Calculated properties

a single Bi adatom on W(110), with half a layer of O in threefold hollows (2×1), unreacted with the surface by r²SCAN+rVV10 (remark: this method missed its lab check) => binding energy relative to the free atom (positive = bound) 3.01 eV
4H-SiC (P63mc), S on C's site next to a vacancy of Si, 4H polytype, charge +1, spin 3/2, on the hexagonal site of Si and the quasi-cubic site of C, about Cs symmetry, nucleus: C with 3 Si at 1.84 to 1.85 Å, with the most spin, mean of 3 alike by r²SCAN on HSE06 geometries (remark: a state with opposed spins is lower; the ground state is unsure) => local spin population from Voronoi analysis 0.739 electrons
N/Mo(110) at a coverage of 3.6 atoms/nm², recoil ejection of MoN from the surface, kick along the outward normal to the group MoN as a whole with ligands that it shared with its neighbours, which has 10 Mo-Mo and 2 N-Mo bonds to the surface and whose Mo lies 1.08 Å below the highest atom, 0.84 nm² cell at 0 K, one trajectory after a recoil of 10.93 eV, the departing fragment being the kicked atoms with any ligands that hung on them, less any that have broken away by r²SCAN molecular dynamics => kinetic energy of the leaving fragment in the normal direction, t = 13.41 fs 9.15 eV, kinetic energy of the leaving fragment in the normal direction, t = 26.56 fs 6.82 eV, kinetic energy of the leaving fragment in the normal direction, t = 40.89 fs 4.97 eV, kinetic energy of the leaving fragment in the normal direction, t = 59.49 fs 4.04 eV, kinetic energy of the leaving fragment in the normal direction, t = 78.94 fs 3.46 eV, kinetic energy of the leaving fragment in the normal direction, t = 101.29 fs 2.12 eV
indium zinc oxide (amorphous, 1 In per 1 Zn), O atom (bonded to 3 In; to 3 In and 1 Zn without the defect; 2.33 Å from the defect) at an O vacancy (charge +2; the missing O was bonded to 4 In; nearest metals In at 1.7 Å, In at 2.5 Å, In at 2.7 Å, In at 2.7 Å and Zn at 3.5 Å) by r²SCAN (remark: such values missed their lab check; a learned potential made the glass; the structure isn't a minimum in HSE06) => NQCC C_Q for ¹⁷O 5.80 MHz, quadrupolar asymmetry parameter ηQ 0.35
In-Ga-Zn oxide (amorphous, 3:1:1 metal atomic ratio), O atom (bonded to 2 In and 2 Zn; 3.07 Å from the defect) at interstitial H (charge -1; as a hydroxyl; nearest metals In at 2.3 Å, Zn at 2.3 Å, Zn at 2.6 Å, In at 2.7 Å and In at 2.8 Å) by r²SCAN (remark: such values missed their lab check; a learned potential made the glass; it may ionize in a larger cell; metals trap two of the electrons, and in HSE06 such forms are almost never as stable as charge +1) => NQCC C_Q for ¹⁷O 4.23 MHz, quadrupolar asymmetry parameter ηQ 0.36
O on the N site at the 180° domain boundary on the (11-20) plane in wurtzite GaN, the armchair inversion boundary, charge +1, one defect per 114 Å² of wall, wall moving held flat by r²SCAN on r²SCAN+rVV10 geometries (remark: not checked against measurements) => pristine-wall migration barrier for the same area of wall 2.256 eV
tetragonal perovskite barium metatitanate, Si(O) defect, on the 1b site with 2 Ti neighbours at a mean 2.05 Å, with the pure elements as reservoirs by r²SCAN with HSE06 band edges (remark: the perfect host is probably unstable at 0 K; a lower state may be missing; an unsure finite-size correction; not checked against measurements) => defect formation energy with EF halfway between the VBM and CBM 1.49 eV, most stable charge state with the Fermi level at midgap 6 e
gaseous AlHBr2, name: dibromohydridoaluminium by binary-encounter-Bethe (BEB) theory on G0W0 levels//ωB97X-D3(BJ) (remark: not checked against measurements) => electron energy E_max at peak ionization cross section 59 eV